DFT results

Calculations on the Se + I system (two neutral atoms in free space) (state: lowest found, ratio: interaction energy / unscreened nuclear repulsion energy) with scalar-relativistic r2SCAN (remark: not checked against measurements) yield a screening function at an interatomic distance of 1.3 Å of 0.00324, a screening function at an interatomic distance of 1.4 Å of 0.00233, a screening function at an interatomic distance of 1.5 Å of 0.00163, a screening function at an interatomic distance of 1.6 Å of 0.00109, a screening function at an interatomic distance of 1.8 Å of 0.000397 and a screening function at an interatomic distance of 2 Å of 2.77e-05.
With LAK on r2SCAN geometries, we obtain for an In atom (neighbours O at 2.06, 2.08 and 2.08 Å; nearest metal Zn at 3.07 Å; 1.89 Å from the defect) with the most spin in its sphere at an O vacancy holding one H (charge 0; as H on metal; the missing O was bonded to 2 In and 2 Zn; nearest metals In at 1.9 Å, In at 2.2 Å, Zn at 2.3 Å, Zn at 2.5 Å and In at 3.5 Å) in amorphous oxide with a metal composition of In:Ga:Zn = 1:1:4 (remark: a learned potential made the glass; it may ionize in a larger cell; this form is never the stable one in HSE06) a s-channel spin population in the atom's projector augmented-wave sphere of 0.081 electrons, a p component of the local spin magnetization in the PAW sphere of 0.077 electrons and an on-site d spin population (PAW sphere) of 0.008 electrons.